orthorhombic LaYO3
functional: r²SCAN
computed minimum direct energy gap: 5.01 eV

ZrGe8Si3Se24 in No. 5
functional: r2SCAN+rVV10
computed band-gap energy: 1.47 eV

Sc7Al9O24 in No. 8
functional: HSE
computed band-gap energy: 6.37 eV

LiMgInTe3 in No. 20
functional: HSE06+D3
net magnetization: 0.00 μB/atom